Calculated properties

compound; space group; case; method; total magnetic moment per cell [μB]; largest on-site spin moment [μB]
K2TeSe3; #14; Sb atom occupying a Se lattice site (site 3 of 3), 1 of 12 replaced; r²SCAN+D3(BJ); 1; 0.137
BaLiBO3; #14; Zn atom occupying a B lattice site, x_Zn = 12.5%; DFT (r2SCAN); 1; 0.313